crystal  case  functional  remark  average bond length for the stretching mode [Å]
alpha-cristobalite SiO2 (101) surface carrying 4.9 × 10¹⁴ single silanols/cm²  band of the Si-Cl stretch of Cl bonded to Si (mixed with the skeletal bend at Si bonded to two C, Cl and O; one mode per cell) at the reacting site after the step O-H* + SiMe3Cl → O-SiMe2Cl* + CH4, A_cell = 1.6 nm²  PBEsol  the product may have lower forms  2.125
Si(100)-p(2×2) (clean, buckled dimers)  band of the Mo-O stretch of O bonded to Mo and Si (mixed with the skeletal bend at Si bonded to O and three Si; one mode per cell) at the reacting site after the step MoO2Cl2 → MoO2Cl* + Cl*, A_cell = 1.2 nm²  rev-vdW-DF2  the product may have lower forms  1.914